DFT results

At the SevenNet-0+D3(BJ) (machine-learned potential) level, Pb substituting for In (site 2 of 6) in In6Al2P7Sb in R3m (1 in 18) shows a ΔE_sub of 1.1 eV.
At the r2SCAN level, Ga replacing Al (Ga(Al)) in tetragonal Cu₂ZnAlSe₄ in #121 (on 1 of 4 sublattice sites) shows a ΔE_sub of 0.7 eV.
At the r2SCAN level, Bi replacing Se (Bi(Se)) in fischesserite (Ag₃AuSe₂) (on 1 of 8 sublattice sites) shows a ΔE_sub of 1.3 eV.
According to PET-OMAD-S (machine-learned potential), Mg replacing Bi (Mg(Bi)) (site 2 of 4) in tetragonal SrLa₂Bi₉ in #123 (on 1 of 18 sublattice sites) has a ΔE_sub of -0.5 eV.
According to r²SCAN+D3(BJ), Se substituting for Si in K2NiF4-type Ca2SiO4 in I4/mmm (1 in 5) (remark: doubtful: it includes the strain energy of another functional's geometry) has a ΔE_sub of 9.2 eV.
At the LDA level, Cl replacing Se (Cl(Se)) in tetragonal lead diselenide (PbSe₂) in #140 (on 1 of 16 sublattice sites) (remark: doubtful: it includes the strain energy of another functional's geometry) shows a ΔE_sub of -0.7 eV.
At the r2SCAN level, Mo replacing Ti (Mo(Ti)) in orthorhombic Ti₂Zn₅Sn in #55 (on 1 of 8 sublattice sites) shows a ΔE_sub of 1.0 eV.
According to PET-OMat-S (machine-learned potential), P replacing S (P(S)) (site 3 of 3) in hexagonal Y₃NiAlS₇ in #173 (on 1 of 14 sublattice sites) has a ΔE_sub of 1.5 eV.
At the PBEsol level, Al substituting for Ge in La4GeTe3 in Cmmm (1 in 4) shows a ΔE_sub of 1.9 eV.
According to r²SCAN+D3(BJ), Se replacing S (Se(S)) (site 1 of 2) in monoclinic AuAgS₄ in #13 (on 1 of 16 sublattice sites) (remark: doubtful: it includes the strain energy of another functional's geometry) has a ΔE_sub of 0.1 eV.
At the PBEsol level, Pb replacing Bi (Pb(Bi)) in trigonal UBi₂O₆ in #164 (on 1 of 8 sublattice sites) shows a ΔE_sub of 1.2 eV.
According to MACE-MPA-0+D3(BJ) (machine-learned potential), Zr replacing In (Zr(In)) (next to 2 S and 2 Se) in tetragonal AgIn₅S₄Se₄ in #111 (on 1 of 10 sublattice sites) has a ΔE_sub of -1.5 eV.
According to rVV10, Ta replacing Mo (Ta(Mo)) (next to 4 S and 2 Se) in triclinic MoVS₃Se in #1 (on 1 of 4 sublattice sites) has a ΔE_sub of -0.4 eV.
According to vdW-DF-cx, Ca substituting for Zr in 1T-ZrTe2 in P-3m1 (1 in 9) (remark: doubtful: it includes the strain energy of another functional's geometry) has a ΔE_sub of 0.4 eV.
At the LDA level, Ge replacing Pb (Ge(Pb)) (next to 5 S and 1 Se) in triclinic Pb₇SnS₆Se₂ in #2 (on 1 of 14 sublattice sites) (remark: doubtful: it includes the strain energy of another functional's geometry) shows a ΔE_sub of 1.3 eV.
According to rev-vdW-DF2, Sn replacing Ga (Sn(Ga)) (site 1 of 3) in orthorhombic La₂Pt₃InGa₄ in #21 (on 1 of 12 sublattice sites) (remark: doubtful: it includes the strain energy of another functional's geometry) has a ΔE_sub of 0.6 eV.
According to MACE-MPA-0 (machine-learned potential), P replacing O (P(O)) (site 2 of 3) in clinoenstatite-type magnesium metagermanate (on 1 of 24 sublattice sites) has a ΔE_sub of 6.6 eV.
According to PBEsol, Li replacing Ag (Li(Ag)) in tetragonal Co₂NiAg in #139 (on 1 of 9 sublattice sites) has a ΔE_sub of -0.6 eV.
At the MACE-MPA-0 (machine-learned potential) level, Ti replacing Cd (Ti(Cd)) in cadmium germanium diphosphide chalcopyrite (on 1 of 8 sublattice sites) shows a ΔE_sub of -0.4 eV.
According to optB88-vdW, In replacing Ga (In(Ga)) in hexagonal LaPdGa in #187 (on 1 of 12 sublattice sites) (remark: doubtful: it includes the strain energy of another functional's geometry) has a ΔE_sub of 0.5 eV.
According to PET-OMAD-S (machine-learned potential), P replacing Te (P(Te)) in rhombohedral Sb₃Te₂ in #166 (on 1 of 26 sublattice sites) (remark: doubtful: it relaxed to a cell whose proportions differ from the given one's by over 8%) has a ΔE_sub of 0.9 eV.
At the vdW-DF3-opt1 level, Hf replacing Ti (Hf(Ti)) in cubic ZrTi₂H₄ in #227 (on 1 of 16 sublattice sites) (remark: doubtful: it includes the strain energy of another functional's geometry) shows a ΔE_sub of 0.4 eV.
According to SevenNet-0 (machine-learned potential), P substituting for Hg in Cu2HgSnTe4 in I-42m (1 in 4) has a ΔE_sub of 1.2 eV.
At the SevenNet-l3i5 (machine-learned potential) level, Re replacing Co (Re(Co)) (12-fold site) in hexagonal Co₂Al₅ in #194 (on 1 of 8 sublattice sites) shows a ΔE_sub of 0.6 eV.